Sr2ZnCdO2Se2 (Cm, #8) was studied in r2SCAN+D3(BJ), where its hole effective mass m_h* harmonically averaged over directions equals 0.477 m0.

ordered GeS0.2Te0.8 (C2/m, #12) was studied in optB88-vdW (remark: doubtful), where its hole effective mass m_h* harmonically averaged over directions equals 0.031 m0.

Within HSE06, Ba2Sr4Ni2SO7 (P-1, #2) (remark: doubtful) is found to have a hole effective mass m_h* harmonically averaged over directions of 4.257 m0.

YScIn2N4 (I4/mmm, #139) was studied in TASK (remark: doubtful), where its hole effective mass m_h* harmonically averaged over directions equals 0.591 m0.

Within PBEsol, Mg2HgZnTeSe3 (Pmm2, #25) is found to have a hole effective mass m_h* harmonically averaged over directions of 0.248 m0, a shear modulus (VRH average) of 16.10 GPa, an E_Hill of 43.52 GPa, a highest zone-center phonon frequency of the computed cell of 286.3 cm⁻¹, a formation energy referenced to the Pmm2 phases of Mg2HgZnTe4 and Mg2HgZnSe4 of 13.24 meV atom⁻¹ and a Poisson's ratio (Hill) of 0.351.

Within TASK, Pb7Se6Te (R3m, #160) is found to have a hole effective mass m_h* harmonically averaged over directions of 0.970 m0.

LaZrTaO6 (P4_2nm, #102) was studied in r²SCAN, where its hole effective mass m_h* harmonically averaged over directions equals 4.189 m0.

Sr2ZnO3 (Imm2, #44) was studied in PBEsol+U (remark: doubtful), where its hole effective mass m_h* harmonically averaged over directions equals 4.109 m0.